First-principles data

formula & symmetry & system & functional & ²⁷Al C$_Q$ [MHz] & N↑ − N↓ in the atom's Voronoi cell [electrons] \\
\hline
α-Al2O3 & R-3c & Ge on Al's site next to a vacancy of O, charge 0, spin 1/2, about C1 symmetry, nucleus: Al with 5 O at 1.82 to 1.98 Å, 3.18 Å from the atom with the most spin & r2SCAN on HSE06 geometries & 3.62 & 0.111 \\
wurtzite aluminum nitride & P6$_3$mc, no. 186 & N$_{\mathrm{Al}}$, charge -3, spin 1/2, about C1 symmetry, nucleus: Al with 4 N at 1.79 to 1.89 Å, 1.79 Å from the atom with the most spin & PBEsol on HSE06 geometries & 7.72 & 0.029 \\